Computed values

Calculations on Fe1 S1 Se1 in Pca2₁, #29 with r2SCAN meta-GGA yield a net magnetic moment of 0.00 μB/atom.
With r2SCAN meta-GGA, we obtain for Bi2 I1 Pt1 in Pmma, #51 a net magnetic moment of 0.00 μB/atom.
With r2SCAN meta-GGA, we obtain for Mn1 Ti1 in Pm3̄m, #221 (remark: the magnetic order is undecided) a net magnetic moment of 0.47 μB/atom.
With r2SCAN meta-GGA, we obtain for C2 Mn2 Th1 in P3̄m1, #164 a net magnetic moment of 0.00 μB/atom.
With r2SCAN+rVV10, we obtain for C1 O2 Zr2 in R3̄m, #166 a net magnetic moment of 0.00 μB/atom.
With r2SCAN meta-GGA, we obtain for K1 Mg4 Sb3 in R3̄m, #166 a net magnetic moment of 0.00 μB/atom.
Calculations on Cl6 Mo1 Nb1 in C2, #5 with r2SCAN+U yield a net magnetic moment of 0.12 μB/atom.
Calculations on Cd1 Cs1 Sb1 in P6₃/mmc, #194 with r2SCAN+rVV10 yield a net magnetic moment of 0.00 μB/atom.
Calculations on BaTiO2F in P4/mmm with GGA-PBE yield a net magnetic moment of 0.00 μB/atom.
Calculations on La2 Mn1 N3 in Immm, #71 with HSE06 hybrid DFT yield a net magnetic moment of 0.00 μB/atom.
With r2SCAN meta-GGA, we obtain for La3 N7 Re2 in Cmmm, #65 a net magnetic moment of 0.00 μB/atom.
Calculations on Br1 I1 Pb1 in I4/m, #87 with r2SCAN+rVV10 yield a net magnetic moment of 0.00 μB/atom.
With r2SCAN meta-GGA, we obtain for Ba1 O3 Si1 in Pna2₁, #33 a net magnetic moment of 0.00 μB/atom.
Calculations on Ag2 S2 Se1 Sn1 in Cc, #9 with GGA-PBE yield a net magnetic moment of 0.00 μB/atom.
Calculations on ferroelectric LiTaO₃ with HSE06 hybrid DFT yield a net magnetic moment of 0.00 μB/atom.
With r2SCAN meta-GGA, we obtain for Ba2FeSbO6 in P4/mmm a net magnetic moment of 0.00 μB/atom.
Calculations on Al2 Os1 Rh1 in I4/mmm, #139 with r2SCAN meta-GGA yield a net magnetic moment of 0.00 μB/atom.
Calculations on Al4 Ca1 La1 in F4̄3m, #216 with r2SCAN meta-GGA yield a net magnetic moment of 0.00 μB/atom.
With GGA-PBE, we obtain for Li1 Sb1 Sr1 in P6̄2m, #189 a net magnetic moment of 0.00 μB/atom.
With r2SCAN meta-GGA, we obtain for Eu1 O4 P1 in I4₁/amd, #141 (remark: the magnetic order is undecided) a net magnetic moment of 1.00 μB/atom.
With r2SCAN meta-GGA, we obtain for Fe5 Na2 O7 in C2, #5 a net magnetic moment of 0.00 μB/atom.
With r2SCAN+rVV10, we obtain for PbSn3O8 in Cmmm a net magnetic moment of 0.00 μB/atom.
Calculations on Ag1 Rb1 Se1 in P6̄m2, #187 with r2SCAN+rVV10 yield a net magnetic moment of 0.00 μB/atom.
Calculations on RhIn6 in Pmn21 with GGA-PBEsol yield a net magnetic moment of 0.00 μB/atom.